We ran DLPNO-CCSD(T)/CBS//B3LYP-D4 plus ωB97M-V/SMD solvation on the formation of CH3COOH and Si(GeH3)3(OGeH3) from CH3C(O)OOH and Si(GeH3)4 in aqueous solution (1 mol dm⁻³ in pure water, undissociated forms, no explicit solvent) (remark: checked against only a few measurements) and found that its Gibbs energy of reaction at 25 °C is -405.8 kJ/mol.
We ran PBE0-D3(BJ)//ωB97X-D3(BJ) on the gas-phase dissociative electron attachment e⁻ + Pd(hfac)2 → Pd(hfac) + hfac⁻ (hfac: hexafluoroacetylacetonato) (remark: not checked against measurements) and found that its thermochemical threshold energy at 0 K is -0.49 eV.
When perovskite-phase SrTiO3 ((110) film at +0.5% biaxial strain, space group Cc, pseudocubic axes a ≤ b, single domain at 0 K and fixed strain) is calculated with PBEsol (remark: the same calculation in r2SCAN+rVV10 missed its lab check; functionals disagree on how polar it is; seems to include a switch that may be irreversible; the cell is polar, so this may be a frozen ferroelectric's response; r2SCAN+rVV10 missed a lab check of how strain shifts anatase's soft mode; omits the quantum motion that keeps real SrTiO3 non-polar), the polarization induced by 1 MV/cm (normal to the film, in the softer sense) is 42.12 μC/cm² and the energy density stored at 1 MV/cm (normal to the film, in the softer sense) is 5.38 J/cm³.
When the AbC BcA stacking configuration of parallel bilayer ZrSe2 (stacking notation starts at the bottom, capitals mark anions) is calculated with HSE06-D3(BJ) on r2SCAN+rVV10 geometries (remark: not checked against measurements; sensitive to the layer spacing, which this method didn't relax), the energy relative to AbC AbC stacking is 47.09 meV per unit cell.
When a free-standing (101) film of 3 cation layers cut from non-polar orthorhombic (Pbcn) Hf0.5Zr0.5O2 (indexed on a 4.9 × 5.7 × 5.2 Å cell, Hf and Zr in alternate planes, bare) is calculated with r2SCAN+rVV10 (remark: not checked against measurements; the film left that phase as it relaxed, and what it became depends on the search), the spacing between cation layers 1 and 2 (counted from the face with the higher vacuum level) is 1.157 Å and the spacing between cation layers 2 and 3 (counted from the face with the higher vacuum level) is 2.204 Å.
We ran r2SCAN+rVV10 on single Cu atom on freestanding monolayer 1H-WSe2 with an O_Se substitutional defect in the upper face (landing site for approach from below) and found that its Bader charge of Cu is 0.23 e, its Hirshfeld moment of Cu is 0.41 μB, its net spin moment is 1 μB, its shortest Cu-Se distance is 2.36 Å and its shortest Cu-W distance is 2.97 Å.
We ran r2SCAN on r2SCAN+rVV10 geometries on an F atom (in C4F3; bonded to C; one of 3 alike) of reacted hexafluorobutadiene (split into C4F3 (on Si and Ti) and 3 × F (on Ti)) on clean C54-TiSi2(001) (adsorbed at a surface density of 0.64 × 10¹⁴ per cm²) (remark: the thin slab distorts; the surface is metastable, as it has a lower form; other products may be lower) and found that its Bader charge of F (ground state) is -0.65 e, its Bader charge of F (with the core hole, counting its charge) is 0.03 e, its adsorbate's gain of Bader electrons with the core hole (which overstates the charge transfer) is 0.74 and its range of the initial-state F 1s shifts over the like atoms (highest less lowest) is 0.23 eV.
We ran HSE06 on a Si atom (bonded to 1 O at 1.64 Å and 3 C at 1.85 to 1.91 Å; 1.8 Å from the defect's centre; 0.1 Å into the 4H-SiC from the interface) at a C dangling bond (backed by three Si) (charge 0; spin moment 1 μB; 0.4 Å into the 4H-SiC from the interface) in a stack of SiO2 on 4H-SiC(1-100) (remark: one small model of the interface) and found that its intrinsic-atomic-orbital (IAO) charge of Si (ground state) is 1.31 e.
When SiH4 on an initially clean, non-crystalline InGaZnO4 surface (molecular adsorbate, areal density 0.86 nm⁻²) is calculated with r2SCAN+rVV10 (remark: not checked against measurements; one small patch, and a learned potential made the glass; at best metastable, as a reacted form is lower in r2SCAN+rVV10), the adsorption energy (negative if bound) is -0.62 eV.
We ran transition-state theory on PBE0-D3(BJ) on r2SCAN+rVV10 geometries on one CO molecule in borophosphosilicate glass with three B and two P to 14 Si (modelled as Si28B6P4O75) (remark: not checked against measurements; the glass is a bond-switching model; uncertain by an order of magnitude or more; a real film may be far more permeable; in some cells what the saddle joins is unconfirmed, or the top is approximate, as no saddle converged) and found that its log10 of the permeability in mol/(m s Pa) (dilute gas, 25 °C, median over 5 cells) is -29.7, its log10 of the permeability in mol/(m s Pa) (dilute gas, 200 °C, median over 5 cells) is -24.4, its log10 of the permeability in mol/(m s Pa) (dilute gas, 400 °C, median over 5 cells) is -21.6 and its log10 of the permeability in mol/(m s Pa) (dilute gas, 900 °C, median over 5 cells) is -18.7.
When the reaction Ni(hfac)* + Hhfac(g) → Ni(hfac)2* + 0.5 H2(g) at the added Ni atom (originally bonded to 3 Ni) on Ni(111) with an adatom (1.30 nm² slab cell) is calculated with rev-vdW-DF2//r2SCAN+rVV10 (remark: not checked against measurements; crowded by its periodic images), the reaction energy of the ligand's uptake is -1.63 eV.
When aqueous [TeCl4(H2O)2] (octahedral, singlet) is calculated with B3LYP-D4/C-PCM with no outer waters, the O-H bond length of the most positive H is 0.973 Å, the zero-point energy is 136.5 kJ/mol and the coordination number of Te is 6.
When Ca_i in CaSi (calcium monosilicide) in No. 63 (most stable open-site configuration found, dumbbells excluded) is calculated with PBEsol + dilute-defect thermodynamics (remark: not checked against measurements), the effective (Arrhenius) formation energy at 300 °C (stoichiometric crystal) is 3.49 eV, the effective (Arrhenius) formation energy at 300 °C (0.2 at.% excess Ca) is 1.91 eV and the effective (Arrhenius) formation energy at 300 °C (0.2 at.% excess Si) is 4.46 eV.
We ran LDA on CaTiO3 in the perovskite structure with 2 La and 2 Sc substituting for Ca and Ti, respectively, per 8 f.u. (single SQS, relaxed to zero stress) (remark: not checked against measurements; the perovskite cell's tilts and polarity may come from its cation order) and found that its energy relative to 0.75 perovskite CaTiO3 + 0.25 perovskite LaScO3 is 69.7 meV per formula unit.
We ran PBE0-D3(BJ) on the gas-phase reaction Te(NEt2)2 → Te(NEt2) + NEt2 (remark: not checked against measurements) and found that its bond dissociation enthalpy at 298 K is 156.3 kJ/mol and its reaction entropy at 298 K and 1 bar is 202 J/(mol K).
When CNC(CH3)NC adsorbed on Ru(10-15) is calculated with r2SCAN+rVV10//rev-vdW-DF2 (remark: the same calculation in rev-vdW-DF2 missed its lab check), the formation energy (against CH4(g), NH3(g) and H2(g)) is 4.64 eV.
We ran B2GP-PLYP-D3(BJ)//ωB97X-D3(BJ) on the gas-phase dissociative ionization e⁻ + Ge(allyl)Me3 → GeMe3⁺ + allyl + 2 e⁻ (remark: not checked against measurements) and found that its thermochemical threshold energy at 0 K is 9.07 eV.
We ran vdW-DF2 on H2O at bare θ-TaN(0001) with Ta termination (coverage 1.12 per nm², reacted: split into O (on Ta) and 2 × H (on Ta), 2 O-H bonds opened) (remark: the same calculation in r2SCAN+rVV10 missed its lab check; the surface is metastable, as it has a lower form; other products may be lower) and found that its reactive adsorption energy from the gas (negative if exothermic) is -5.10 eV.
We ran PBEsol + Boltzmann transport on the (110) surface of CuAl2 (θ) with one Si atom per periodic cell adsorbed on its terminating Al plane (cut with its top layer 1.35 Å above the next (Al) layer, termination variant 1, 163 Å² surface cell) (remark: the same calculation in r2SCAN missed its lab check on pure metals) and found that its diffuseness 1 - p of electron scattering (share of drift momentum lost, 0 if specular) is 0.553, its added resistivity times thickness per surface of a thick film (averaged over current directions) is 6.91 μΩ cm nm, its added resistivity times thickness per surface of a thick film (current along [001]) is 6.47 μΩ cm nm, its added resistivity times thickness per surface of a thick film (current along [1-10]) is 7.34 μΩ cm nm, its diffuse-scattering cross-section per defect is 28.8 Å² and its rise in resistivity times thickness over the clean surface's, scaled to one defect per nm² is 3.59 μΩ cm nm.
We ran LAK ΔSCF on r2SCAN geometries on a Ga atom (neighbours O at 1.80, 1.82, 1.86 and 2.00 Å; nearest metal Ga at 3.02 Å; 2.46 Å from the defect) at interstitial H (charge +1; as a hydroxyl; nearest metals Ga at 2.5 Å, Ga at 2.6 Å, In at 2.9 Å, In at 3.3 Å and Zn at 3.5 Å) in amorphous In-Ga-Zn-O (In:Ga:Zn = 1:3:2) (remark: not checked against measurements; a learned potential made the glass; without the cell's charged background, about 0.2 eV higher per unit of positive charge) and found that its core-level Ga 2p binding-energy shift (relative to its element's mean in the defect-free film) is 0.59 eV.
We ran ωB97M-V//ωB97X-D3(BJ) on the gas-phase dissociative electron attachment e⁻ + Me2S2 → SMe⁻ + SMe (parent molecule: dimethyl disulfide) (remark: not checked against measurements) and found that its thermochemical threshold energy at 0 K is 0.93 eV.
When an ordered monolayer of the silanetriol C12H12O3Si (O-H* + R-Si(OH)3 → O-Si(OH)2R* + H2O, R = biphenyl-4-yl) on α-quartz SiO2(0001) with a surface concentration of geminal silanols of 9.7 × 10¹⁴ cm⁻² (Γ = 3.25 molecules nm⁻², 2/cell) is calculated with rev-vdW-DF2 (remark: this kind of calculation missed its lab check; the silanes aren't cross-linked), the monolayer thickness (from the uncoated surface's top atom to the molecules', not counting H) is 8.5 Å.
When anatase TiO2 co-doped with 1 Y and 1 V on Ti sites per 8 formula units (configuration: lowest energy found, stress: zero, space group: Cm, axes: ideal anatase with a ≤ b) is calculated with PBEsol on r2SCAN+rVV10 geometries (remark: not checked against measurements; functionals give different space groups), the mean Born effective charge of Ti along a is 7.06 e, the mean Born effective charge of Ti along b is 6.28 e, the mean Born effective charge of Ti along c is 5.07 e, the mean Born effective charge of Y along a is 4.31 e, the mean Born effective charge of Y along b is 4.50 e and the mean Born effective charge of Y along c is 4.54 e.
We ran ωB97M-V//ωB97X-D3(BJ) on gaseous Sn(NHMe)(NEtMe) (name: (ethylmethylamido)(methylamido)tin) (remark: not checked against measurements) and found that its vertical ionization energy is 7.66 eV, its adiabatic ionization energy is 7.15 eV, its adiabatic electron affinity is 0.28 eV and its anion vertical detachment energy is 0.67 eV.
We ran r2SCAN+rVV10//rev-vdW-DF2 on Si-terminated TiSi(210) (lattice constants b < c < a) with adsorbed SiCl2CH3 (remark: the same calculation in rev-vdW-DF2 missed its lab check) and found that its formation energy (against CH4(g), SiH4(g), HCl(g) and H2(g)) is -2.92 eV.
When Mo on Ti's site in rutile TiO2 in P42/mnm is calculated with HSE06, the emission width at 300 K (hole capture at charge +1) is 0.71 eV.
When an unsupported 6-cation-layer ZrO2 (001) slab cleaved from the centrosymmetric orthorhombic Pbcn phase (top and bottom surfaces each with 1 H2O added per 28 Å², Miller indices of the 5.0 × 5.6 × 5.2 Å cell) is calculated with HSE06 on r2SCAN+rVV10 geometries (remark: not checked against measurements; the Pbcn crystal isn't quite a minimum; it may have no barrier to the lower form; sensitive to the arrangement of H; only metastable; the k-mesh can miss a band edge), the ionisation energy (mean of both faces) is 7.30 eV, the electron affinity (mean of both faces) is 1.81 eV and the calculated band gap (counting any surface states) is 5.49 eV.
We ran r2SCAN on an O atom (bonded to 2 In and 1 Ga at 1.86 to 2.14 Å) in amorphous In-Ga-Zn-O (In:Ga:Zn = 2:1:1) (melt-quench model no. 4, without defects) (remark: such values missed their lab check; a learned potential made the glass) and found that its quadrupole coupling C_Q of ¹⁷O is 5.54 MHz and its field-gradient asymmetry η is 0.17.
We ran transition-state theory on HSE06-D3(BJ)//r2SCAN+rVV10 on the reaction Hf(OtBu)4 → Hf(OtBu)3* + OtBu* (Hf(OtBu)4 = tetrakis(tert-butoxo)hafnium) on amorphous HfO2 with 6.7 OH/nm² (A = 2.39 nm², P = 10 Pa) (remark: r2SCAN+rVV10 missed its lab check on sticking probabilities; a higher saddle may lie on the way; an approximate top, which may be no true saddle; one patch of a glass that a learned potential made; the product can fall back, so it assumes a further step that takes 1 s; with estimated vibrations) and found that its log10 of the net rate per site in s⁻¹, ignoring competing reactions (150 °C) is -3.7, its log10 of the net rate per site in s⁻¹, ignoring competing reactions (250 °C) is -3.0, its log10 of the net rate per site in s⁻¹, ignoring competing reactions (350 °C) is -4.4 and its log10 of the net rate per site in s⁻¹, ignoring competing reactions (450 °C) is -6.8.
When an additional copper atom in the amorphous As2Se3 matrix (q = +1, midgap Fermi level, mean over the most stable site in each supercell) is calculated with r2SCAN (remark: not checked against measurements; a learned potential made the glass; the guest binds to a flaw of the glass in some cells), the solution energy (against bulk Cu) is 0.00 eV and the solution energy (against a free Cu atom) is -3.90 eV.
We ran HSE06-D3//r2SCAN+rVV10 on SiH(NMe2)3 adsorbed on Si(100)-(2×1), with one H on each dimer atom (molecular adsorbate, areal density 0.85 nm⁻²) (remark: not checked against measurements) and found that its adsorption energy (negative if bound) is -0.69 eV.
When Ni_i in 4H-carborundum (net spin moment: 1 μB for charge +1, 0 μB for charge 0) is calculated with r2SCAN + one-dimensional multiphonon theory with HSE06 coupling (remark: near or past the s-wave limit, so it only shows fast capture; such values missed their lab check badly, and real capture can be far faster), the direct multiphonon capture cross-section at 300 K (hole capture at charge 0) is 2.7e-14 cm².